Calculated properties

formula; symmetry; experiment; method; bulk modulus [GPa]
orthorhombic barium chloride; -; bulk modulus 47.2 GPa; PBEsol; 33
trigonal WMoCSi; P3m1; -; PBEsol; 287